Relaxed structures from a DFT study of these cases:
- the reaction Mg* + PEt3(g) → Mg(PEt3)* at a top Mg atom (originally bonded to 5 F) on MgF2(110)
- the reaction Mg(PEt3)* + 2 F* → Mg vacancy + MgF2(PEt3)(g) at a top Mg atom (originally bonded to 5 F) on MgF2(110)
- the reaction Mg* + 2 F* → Mg vacancy + MgF2(g) at a top Mg atom (originally bonded to 5 F) on MgF2(110)
- the reaction Mg* + 2 F* + PEt3(g) → Mg vacancy + MgF2(PEt3)(g) at a top Mg atom (originally bonded to 5 F) on MgF2(110)
- the vacancy left by removing a top Mg atom (originally bonded to 5 F) and 2 F on MgF2(110)
- the etch reaction MgF2(s) + PEt3(g) → MgF2(PEt3)(g) of bulk MgF2 (P42/mnm)
- a top Mg atom (originally bonded to 5 F) carrying 1 PEt3 on MgF2(110)

They can include metastable forms and reference structures, such as a clean host or a free molecule. Learned potentials proposed many of the starting structures, and made any amorphous part.

A slab (C6F96H15Mg48P), relaxed in r2SCAN+rVV10 with the first 40 atoms held:
166
Lattice="13.0206 0 0 6.5103 12.1487 0 0 0 30" pbc="T T F"
F 0.002 -0.001 6
F 6.512 -0.001 6
F 6.512 3.036 6
F 13.023 3.036 6
F 6.512 6.074 6
F 13.022 6.073 6
F 6.512 9.111 6
F 13.022 9.111 6
Mg 6.51 1.518 7.135
Mg 13.02 1.518 7.135
Mg 6.51 4.555 7.135
Mg 13.02 4.555 7.135
Mg 6.51 7.592 7.135
Mg 13.02 7.592 7.135
Mg 6.51 10.629 7.135
Mg 13.02 10.629 7.135
F 2.028 1.517 7.167
F 4.482 1.518 7.162
F 8.538 1.517 7.167
F 10.992 1.518 7.162
F 4.481 4.555 7.162
F 8.538 4.554 7.167
F 10.992 4.554 7.162
F 15.048 4.555 7.167
F 4.481 7.592 7.163
F 8.538 7.591 7.167
F 10.992 7.591 7.162
F 15.048 7.592 7.167
F 8.538 10.629 7.167
F 10.992 10.629 7.162
F 15.048 10.629 7.167
F 17.503 10.629 7.162
Mg 3.255 -0.001 7.346
Mg 9.765 -0.001 7.346
Mg 3.255 3.036 7.346
Mg 9.765 3.036 7.346
Mg 3.255 6.074 7.346
Mg 9.765 6.073 7.346
Mg 9.765 9.11 7.346
Mg 16.275 9.111 7.346
F 0 -0.001 8.549
F 6.51 3.037 8.546
F 13.021 3.036 8.549
F 6.511 6.074 8.548
F 13.02 6.073 8.549
F 6.511 9.111 8.548
F 13.02 9.11 8.55
F 13.021 12.147 8.549
F 3.249 0.014 9.264
F 3.251 3.038 9.277
F 9.76 3.036 9.256
F 3.249 6.059 9.265
F 9.762 6.074 9.256
F 9.761 9.113 9.255
F 16.271 9.108 9.256
F 16.272 12.146 9.256
F 5.215 1.515 10.542
F 7.808 1.513 10.53
Mg 9.762 1.517 10.525
F 11.716 1.516 10.519
Mg 6.506 3.036 10.521
Mg 13.017 3.037 10.526
F 5.215 4.558 10.543
F 7.808 4.558 10.529
Mg 9.762 4.555 10.525
F 11.716 4.556 10.519
Mg 6.507 6.076 10.525
Mg 13.016 6.074 10.528
F 5.211 7.595 10.524
F 7.808 7.595 10.533
Mg 9.763 7.593 10.524
F 11.718 7.594 10.523
F 14.313 7.594 10.543
Mg 16.273 7.587 10.527
Mg 6.506 9.11 10.529
Mg 13.016 9.111 10.532
F 7.803 10.627 10.542
Mg 9.763 10.633 10.524
F 11.721 10.627 10.526
F 14.318 10.626 10.536
Mg 16.274 10.628 10.525
F 18.228 10.627 10.522
Mg 13.017 12.145 10.53
Mg 19.527 12.147 10.526
F 1.29 1.517 10.558
Mg 3.254 1.528 10.579
Mg 3.254 4.545 10.585
F 14.311 4.556 10.559
F 9.769 -0.001 11.805
F 9.767 3.035 11.802
F 9.77 6.073 11.803
F 16.285 6.103 11.813
F 9.771 9.105 11.799
F 16.28 9.117 11.8
F 9.778 12.12 11.807
F 3.269 3.035 11.862
F 6.545 3.034 12.496
F 12.945 3.037 12.509
F 6.529 6.096 12.509
F 12.962 6.087 12.512
F 6.486 9.105 12.518
F 12.998 9.117 12.523
F 13.037 12.126 12.517
F 19.473 12.134 12.51
Mg 9.753 3.036 13.708
Mg 9.763 6.074 13.711
Mg 16.266 6.073 13.738
Mg 9.752 9.111 13.706
Mg 16.261 9.111 13.707
Mg 9.76 12.147 13.725
Mg 16.274 12.147 13.712
F 1.994 1.488 13.786
F 4.505 1.477 13.836
F 4.508 4.596 13.822
F 15.012 4.583 13.784
Mg 6.503 1.511 13.889
F 8.534 1.511 13.899
F 10.985 1.524 13.931
Mg 13.019 1.521 13.89
Mg 3.262 3.038 13.86
F 10.984 4.549 13.934
Mg 6.504 4.559 13.875
F 8.533 4.561 13.891
Mg 13.018 4.552 13.891
F 4.47 7.607 13.935
Mg 6.498 7.593 13.931
F 8.53 7.589 13.908
F 10.981 7.594 13.924
Mg 13.007 7.595 13.919
F 15.025 7.606 13.867
Mg 6.496 10.628 13.915
F 8.515 10.616 13.854
F 10.98 10.615 13.936
Mg 13.008 10.631 13.943
F 15.04 10.634 13.914
F 17.492 10.627 13.922
F 6.525 3.039 15.03
F 6.494 0.016 15.08
F 13.021 0.01 15.062
F 13.07 3.037 15.063
F 6.501 6.058 15.064
F 13.02 6.063 15.064
F 6.519 9.116 15.074
F 13.027 9.104 15.08
H 15.161 6.061 15.842
H 8.727 12.078 15.813
H 3.87 5.797 16.324
H 3.862 0.252 16.493
P 3.215 3.015 16.52
C 2.785 0.243 16.692
C 15.847 5.81 16.656
H 5.847 4.598 16.817
H 1.208 1.723 16.854
H 5.393 2.112 16.991
H 14.332 4.337 17.124
C 2.245 1.598 17.172
C 15.406 4.472 17.273
H 15.757 6.626 17.374
H 9.118 11.609 17.431
C 4.763 2.835 17.512
C 5.55 4.12 17.748
H 2.27 1.659 18.264
H 6.462 3.891 18.301
H 2.575 4.455 18.35
H 4.98 4.839 18.341
H 4.467 2.394 18.47

A slab (C6F96H15Mg48P), relaxed in r2SCAN+rVV10 with the first 40 atoms held:
166
Lattice="13.0206 0 0 6.5103 12.1487 0 0 0 30" pbc="T T F"
F 0.002 -0.001 6
F 6.512 -0.001 6
F 6.512 3.036 6
F 13.023 3.036 6
F 6.512 6.074 6
F 13.022 6.073 6
F 6.512 9.111 6
F 13.022 9.111 6
Mg 6.51 1.518 7.135
Mg 13.02 1.518 7.135
Mg 6.51 4.555 7.135
Mg 13.02 4.555 7.135
Mg 6.51 7.592 7.135
Mg 13.02 7.592 7.135
Mg 6.51 10.629 7.135
Mg 13.02 10.629 7.135
F 2.028 1.517 7.167
F 4.482 1.518 7.162
F 8.538 1.517 7.167
F 10.992 1.518 7.162
F 4.481 4.555 7.162
F 8.538 4.554 7.167
F 10.992 4.554 7.162
F 15.048 4.555 7.167
F 4.481 7.592 7.163
F 8.538 7.591 7.167
F 10.992 7.591 7.162
F 15.048 7.592 7.167
F 8.538 10.629 7.167
F 10.992 10.629 7.162
F 15.048 10.629 7.167
F 17.503 10.629 7.162
Mg 3.255 -0.001 7.346
Mg 9.765 -0.001 7.346
Mg 3.255 3.036 7.346
Mg 9.765 3.036 7.346
Mg 3.255 6.074 7.346
Mg 9.765 6.073 7.346
Mg 9.765 9.11 7.346
Mg 16.275 9.111 7.346
F 6.508 -0.001 8.55
F 13.019 -0.001 8.548
F 6.507 3.036 8.549
F 13.019 3.036 8.549
F 6.508 6.074 8.548
F 13.018 6.073 8.549
F 6.508 9.111 8.548
F 13.018 9.111 8.551
F 3.257 0.018 9.266
F 3.256 3.032 9.278
F 9.768 3.036 9.257
F 3.256 6.058 9.26
F 9.767 6.074 9.256
F 9.767 9.113 9.255
F 16.277 9.113 9.255
F 16.278 12.146 9.257
F 7.812 1.516 10.524
Mg 9.765 1.517 10.526
F 11.72 1.515 10.528
Mg 6.511 3.037 10.527
Mg 13.021 3.037 10.525
F 5.216 4.556 10.547
F 7.811 4.558 10.524
Mg 9.765 4.555 10.527
F 11.719 4.558 10.528
F 14.314 4.557 10.545
Mg 6.509 6.075 10.527
Mg 13.02 6.076 10.529
F 5.213 7.595 10.528
F 7.81 7.594 10.527
Mg 9.765 7.592 10.524
F 11.721 7.594 10.532
F 14.317 7.595 10.529
Mg 16.275 7.591 10.514
Mg 6.51 9.11 10.529
Mg 13.02 9.111 10.535
F 7.806 10.626 10.529
Mg 9.765 10.635 10.523
F 11.725 10.628 10.537
F 14.321 10.626 10.528
Mg 16.276 10.629 10.529
F 18.23 10.626 10.529
Mg 6.511 12.146 10.524
Mg 13.021 12.147 10.53
F 1.293 1.517 10.551
Mg 3.256 1.532 10.592
F 5.217 1.517 10.556
Mg 3.255 4.54 10.574
F 9.764 3.035 11.802
F 9.765 6.073 11.804
F 16.275 6.102 11.791
F 9.765 9.105 11.795
F 16.273 9.111 11.803
F 9.76 12.119 11.81
F 16.273 12.147 11.806
F 3.253 3.048 11.876
F 6.562 3.042 12.505
F 12.977 3.04 12.505
F 6.535 6.09 12.511
F 12.997 6.09 12.516
F 6.505 9.108 12.518
F 13.028 9.108 12.526
F 13.064 12.13 12.515
F 19.498 12.13 12.508
Mg 9.765 3.035 13.709
Mg 9.767 6.073 13.712
Mg 16.276 6.079 13.692
Mg 9.768 9.109 13.7
Mg 16.273 9.111 13.713
Mg 9.763 12.145 13.729
Mg 16.274 12.147 13.713
F 2.003 1.484 13.825
F 4.513 1.491 13.789
F 4.509 4.609 13.844
F 15.025 4.603 13.837
Mg 6.507 1.516 13.892
F 8.54 1.516 13.918
F 10.993 1.517 13.907
Mg 13.024 1.513 13.879
Mg 3.264 3.045 13.895
Mg 6.511 4.558 13.897
F 8.543 4.554 13.907
F 10.993 4.552 13.911
Mg 13.025 4.557 13.896
F 4.484 7.599 13.911
Mg 6.512 7.594 13.928
F 8.541 7.594 13.908
F 10.993 7.59 13.912
Mg 13.021 7.59 13.94
F 15.047 7.597 13.918
Mg 6.508 10.627 13.918
F 8.529 10.612 13.888
F 10.997 10.613 13.892
Mg 13.017 10.63 13.937
F 15.048 10.63 13.927
F 17.5 10.629 13.91
F 6.498 3.036 15.049
F 0.004 0.008 15.061
F 6.483 0.014 15.072
F 13.039 3.027 15.051
F 6.532 6.068 15.066
F 13.012 6.058 15.076
F 6.509 9.115 15.073
F 13.017 9.112 15.083
H 3.945 0.4 15.855
H 9.091 11.456 16.303
H 1.366 1.305 16.509
C 3.201 0.147 16.624
P 3.105 2.948 16.568
H 5.44 4.797 16.744
H 14.09 4.165 16.756
C 2.33 1.347 17.019
H 5.33 2.287 17.142
H 15.468 5.188 17.08
C 15.025 4.214 17.317
H 10.328 11.947 17.451
C 4.618 2.972 17.609
C 5.238 4.361 17.723
H 2.128 1.322 18.092
H 6.193 4.308 18.249
H 4.593 5.045 18.277
H 4.368 2.571 18.597
C 14.768 4.102 18.816
H 14.254 3.174 19.065
H 14.132 4.925 19.147
H 2.67 4.142 19.397

A slab (C6F96H15Mg48P), relaxed in r2SCAN+rVV10 with the first 40 atoms held:
166
Lattice="13.0206 0 0 6.5103 12.1487 0 0 0 30" pbc="T T F"
F 0.002 -0.001 6
F 6.512 -0.001 6
F 6.512 3.036 6
F 13.023 3.036 6
F 6.512 6.074 6
F 13.022 6.073 6
F 6.512 9.111 6
F 13.022 9.111 6
Mg 6.51 1.518 7.135
Mg 13.02 1.518 7.135
Mg 6.51 4.555 7.135
Mg 13.02 4.555 7.135
Mg 6.51 7.592 7.135
Mg 13.02 7.592 7.135
Mg 6.51 10.629 7.135
Mg 13.02 10.629 7.135
F 2.028 1.517 7.167
F 4.482 1.518 7.162
F 8.538 1.517 7.167
F 10.992 1.518 7.162
F 4.481 4.555 7.162
F 8.538 4.554 7.167
F 10.992 4.554 7.162
F 15.048 4.555 7.167
F 4.481 7.592 7.163
F 8.538 7.591 7.167
F 10.992 7.591 7.162
F 15.048 7.592 7.167
F 8.538 10.629 7.167
F 10.992 10.629 7.162
F 15.048 10.629 7.167
F 17.503 10.629 7.162
Mg 3.255 -0.001 7.346
Mg 9.765 -0.001 7.346
Mg 3.255 3.036 7.346
Mg 9.765 3.036 7.346
Mg 3.255 6.074 7.346
Mg 9.765 6.073 7.346
Mg 9.765 9.11 7.346
Mg 16.275 9.111 7.346
F 6.508 -0.001 8.55
F 13.018 -0.001 8.548
F 6.508 3.036 8.549
F 13.019 3.036 8.549
F 6.508 6.074 8.548
F 13.018 6.073 8.549
F 6.508 9.111 8.548
F 13.018 9.111 8.55
F 3.257 0.017 9.266
F 3.256 3.032 9.278
F 9.768 3.036 9.257
F 3.256 6.058 9.26
F 9.768 6.073 9.256
F 9.767 9.113 9.254
F 16.277 9.112 9.255
F 16.278 12.146 9.257
F 7.812 1.515 10.523
Mg 9.766 1.516 10.525
F 11.72 1.516 10.526
Mg 6.511 3.037 10.526
Mg 13.021 3.037 10.526
F 5.217 4.556 10.546
F 7.812 4.558 10.522
Mg 9.766 4.555 10.527
F 11.72 4.557 10.528
F 14.314 4.557 10.545
Mg 6.51 6.075 10.527
Mg 13.021 6.075 10.53
F 5.213 7.594 10.528
F 7.81 7.593 10.525
Mg 9.766 7.592 10.523
F 11.722 7.593 10.531
F 14.318 7.595 10.529
Mg 16.276 7.591 10.514
Mg 6.51 9.11 10.529
Mg 13.021 9.111 10.535
F 7.806 10.626 10.53
Mg 9.766 10.635 10.524
F 11.725 10.627 10.536
F 14.322 10.626 10.528
Mg 16.276 10.628 10.528
F 18.23 10.626 10.528
Mg 6.511 12.146 10.524
Mg 13.021 12.146 10.53
F 1.293 1.517 10.551
Mg 3.256 1.531 10.594
F 5.218 1.517 10.555
Mg 3.255 4.539 10.574
F 9.766 3.034 11.802
F 9.767 6.073 11.804
F 16.276 6.101 11.792
F 9.768 9.103 11.793
F 16.273 9.11 11.804
F 9.763 12.119 11.811
F 16.275 12.147 11.806
F 3.253 3.049 11.876
F 6.563 3.041 12.504
F 12.976 3.04 12.507
F 6.535 6.089 12.512
F 12.998 6.089 12.517
F 6.5 9.105 12.517
F 13.029 9.108 12.526
F 13.064 12.13 12.515
F 19.492 12.131 12.507
Mg 9.765 3.034 13.709
Mg 3.257 6.078 13.693
Mg 9.768 6.072 13.712
Mg 9.768 9.107 13.697
Mg 16.273 9.111 13.713
Mg 9.764 12.145 13.734
Mg 16.276 12.147 13.713
F 2.002 1.484 13.814
F 4.514 1.491 13.787
F 4.511 4.607 13.842
F 15.026 4.603 13.839
Mg 6.507 1.516 13.89
F 8.541 1.514 13.916
F 10.993 1.516 13.911
Mg 13.026 1.513 13.88
Mg 3.265 3.044 13.894
F 10.994 4.55 13.913
Mg 6.512 4.558 13.895
F 8.543 4.554 13.904
Mg 13.026 4.557 13.899
F 4.485 7.6 13.912
Mg 6.514 7.594 13.93
F 8.542 7.592 13.906
F 10.993 7.589 13.912
Mg 13.02 7.591 13.94
F 15.047 7.597 13.917
Mg 6.508 10.625 13.916
F 8.527 10.609 13.868
F 10.996 10.612 13.892
Mg 13.017 10.63 13.935
F 15.049 10.631 13.925
F 17.501 10.629 13.912
F 6.5 3.034 15.047
F 0.011 0.006 15.06
F 6.48 0.015 15.072
F 13.045 3.026 15.053
F 6.53 6.066 15.067
F 13.012 6.058 15.076
F 6.518 9.115 15.073
F 13.016 9.112 15.083
H 3.974 0.395 15.877
H 9.041 11.49 16.157
H 1.349 1.311 16.527
C 3.17 0.123 16.576
P 3.113 2.93 16.565
H 14.127 4.2 16.761
H 5.503 4.74 16.771
C 2.327 1.332 17.01
H 5.333 2.234 17.12
H 15.531 5.165 17.144
C 15.054 4.199 17.338
H 10.221 11.825 17.411
C 4.631 2.921 17.6
C 5.272 4.298 17.74
H 2.155 1.299 18.088
H 6.212 4.22 18.289
H 4.628 4.987 18.29
H 4.379 2.505 18.581
C 14.769 4.038 18.828
H 14.178 3.143 19.023
H 14.2 4.893 19.197
H 2.665 3.972 19.417

A molecule (C6F2H15MgP), relaxed in r2SCAN+rVV10:
25
C6F2H15MgP
Mg -0.804 -0.624 -2.797
F -0.255 -2.253 -3.237
F -1.441 0.943 -3.335
P -0.217 -0.269 -0.301
C -1.605 -0.186 0.899
C -1.233 0.166 2.336
C 0.923 -1.534 0.374
C 2.043 -1.87 -0.61
C 0.672 1.322 -0.093
C -0.196 2.515 -0.49
H -2.323 0.533 0.496
H -2.098 -1.161 0.854
H -0.783 1.156 2.403
H -2.123 0.167 2.967
H -0.531 -0.554 2.758
H 1.324 -1.194 1.333
H 0.318 -2.424 0.571
H 2.698 -2.636 -0.195
H 2.661 -0.996 -0.826
H 1.631 -2.242 -1.55
H 1.032 1.407 0.937
H 1.557 1.269 -0.732
H -1.034 2.641 0.199
H 0.388 3.436 -0.467
H -0.604 2.388 -1.495

A molecule (C6F2H15MgP), relaxed in r2SCAN+rVV10:
25
C6F2H15MgP
Mg 0.138 -0.397 -3.24
F -1.43 -1.157 -3.588
F 1.669 0.228 -3.876
P 0.238 -0.113 -0.666
C 1.908 -0.506 -0.015
C 2.193 -0.27 1.464
C -0.165 1.591 -0.086
C -0.656 1.754 1.351
C -0.925 -1.215 0.219
C -2.35 -1.055 -0.312
H 2.606 0.058 -0.641
H 2.07 -1.558 -0.273
H 3.189 -0.636 1.717
H 2.164 0.791 1.71
H 1.479 -0.788 2.107
H 0.739 2.181 -0.264
H -0.916 1.986 -0.775
H 0.055 1.368 2.08
H -0.818 2.81 1.57
H -1.604 1.24 1.507
H -0.873 -1.036 1.296
H -0.571 -2.236 0.046
H -2.389 -1.254 -1.385
H -2.726 -0.043 -0.144
H -3.026 -1.744 0.197
